AlGaN2 (P4/mmm), +1% uniaxial strain along [110] by r2SCAN → energy relative to the unstrained cell 0.781 meV/atom, uniaxial stress, positive in tension 2.790 GPa